Calculated properties

gas-phase CH₃CH₂I activation by Mo(CO)₅ through oxidative addition to yield Mo(C₂H₅)I(CO)₅ by ωB97M-V//ωB97X-D3(BJ) -> Eckart tunneling correction factor for the highest transition state at 100 °C 1.1, Eckart tunneling correction factor for the highest transition state at 200 °C 1.1, Eckart tunneling correction factor for the highest transition state at 300 °C 1, Eckart tunneling correction factor for the highest transition state at 400 °C 1
the gas-phase reaction HfI4 + SiH(OSiH3)3 → HfHI3 + SiI(OSiH3)3, second reactant: a molecular model of a hydride; surface modeled: silica by ωB97M-V//ωB97X-D3(BJ) (remark: another of the model's groups binds in the highest saddle, which may lie too low) -> Eckart tunneling correction factor for the highest transition state at 100 °C 1, Eckart tunneling correction factor for the highest transition state at 200 °C 1, Eckart tunneling correction factor for the highest transition state at 300 °C 1, Eckart tunneling correction factor for the highest transition state at 400 °C 1
gas-phase silylation reaction Rh(CH₂CHCH₂)₃ + SiH₄ → Rh(CH₂CHCH₂)₂(SiH₃) + CH₃CHCH₂ by ωB97M-V//ωB97X-D3(BJ) -> Eckart tunneling correction factor for the highest transition state at 100 °C 1.4, Eckart tunneling correction factor for the highest transition state at 200 °C 1.3, Eckart tunneling correction factor for the highest transition state at 300 °C 1.2, Eckart tunneling correction factor for the highest transition state at 400 °C 1.1
the gas-phase ligand exchange Rh(CH2CHCH2)(CO)2 + SiH3N(CH3)2 → Rh(N(CH3)2)(CO)2 + SiH3CH2CHCH2 by ωB97M-V//ωB97X-D3(BJ) -> Eckart tunneling correction factor for the highest transition state at 100 °C 1, Eckart tunneling correction factor for the highest transition state at 200 °C 1, Eckart tunneling correction factor for the highest transition state at 300 °C 1, Eckart tunneling correction factor for the highest transition state at 400 °C 1